DFT results

Crystal  Symmetry  Case  Method  Remark  Result
Al2PAs  R-3m  (11-20) surface, 9.0 Å film  DFT-PBEsol  -  surface energy 0.9 J/m²
Hf4Ti2CN5  P1  point defect V_{Hf}⁰ (site 2 of 4), 24-atom cell  DFT-r2SCAN  -  mean outward shift of the defect site's first shell of neighbours 0.095 Å; largest shift of a host atom 0.117 Å
Cd2Zn3S5  C2  point defect Hg_{Zn} (site 2 of 2), 1 in 9  MACE-MPA-0 (machine-learned potential)  -  substitution energy 1.4 eV
Sc4SiSe3  I4/mmm  -  SevenNet-0 (machine-learned potential)  -  bulk modulus 75 GPa
Ir5CoAl4  P4/mmm  (110) surface, 4.2 Å film  DFT-HSE06  -  calculated band gap 0.0 eV
B20 RuGe  P213  point defect Co_{Ru}, 1 in 16  DFT-r2SCAN  doubtful: the moment doesn't fit the electron count, so bands are partly filled on this k-mesh  net spin moment of the cell 1.522 μB; largest spin moment on one atom 1.403 μB
Ca2SnS2O2  Pbam  -  DFT-r2SCAN  -  electron effective mass 0.37 electron masses
Cs2Li3GaO4  Ibam  -  SG4  -  calculated widest gap near the Fermi level 3.849 eV; calculated gap between filled and empty levels 3.849 eV